crystal  space group  case  method  remark  ¹⁷⁵Lu hyperfine tensor principal value of least absolute size [MHz]  principal ¹⁷⁵Lu hyperfine value (middle in size) [MHz]  principal ¹⁷⁵Lu hyperfine value (largest in size) [MHz]
monoclinic HfO2  P21/c  F on O's site next to Lu on Hf's site, charge -1, spin 1/2, on the O site with 3 Hf at a mean 2.08 Å, about C1 symmetry, nucleus: Lu with 6 O at 2.14 to 2.32 Å and 1 F at 2.23 Å, part of the defect, 4.22 Å from the atom with the most spin  HSE  the isotropic part lacks core polarization  0.07  -0.30  -0.38